Compound & Space group & Method & Remark & Energy relative to the composition-weighted average of Sc₂InN and Sc₂InP in their R3̄m forms [meV per atom] \\
\hline
Sc6In3PN2 & C2/m & LDA & doubtful: it includes the strain energy of another functional's geometry & 30.76 \\